First-principles data

We ran PBEsol ΔSCF on r2SCAN+rVV10 geometries on a surface Ir atom (bonded to 9 Ir, and to 2 C of the adsorbate; 0.1 Å above the adsorbate-free surface's top heavy atom; one of 2 alike) beside intact adsorbed benzene on adsorbate-free Ir (111) facet (coverage 0.98 per nm²) (remark: its lab check passed, but had no case like this) and found that its binding energy Eb of the iridium 4f7/2 level with respect to the Fermi energy after calibration to one experimental line is 60.63 eV and its binding energy offset of the iridium 4f7/2 photoemission peak from the substrate's own peak is -0.17 eV.